Simulation summary

[r²SCAN+rVV10] F-terminated m-HfO2(-111) (18.3 F nm⁻²), F atom (bonded to Hf of the surface) of intact adsorbed ClF3, surface coverage 0.76 nm⁻² (remark: the surface is metastable, as it has a lower form; partly dissociated, with a bond stretched by over 18%; a bond of the surface opens): bond length F-Hf (to the surface) = 2.10 Å, height above the adsorbate-free surface's top heavy atom = -0.1 Å
[PBEsol at r²SCAN's lattice] HfSiO4 in I41/amd, F on O's site next to a vacancy of O, charge -1, Cs symmetry: bond length F-Hf (the shortest at the defect) = 2.072 Å